KSb in P21/c, (100) slab | r²SCAN+rVV10 | surface energy 0.21 J/m²
half-Heusler MgCuSb in F-43m, (100) slab | r2SCAN | surface energy 0.89 J/m²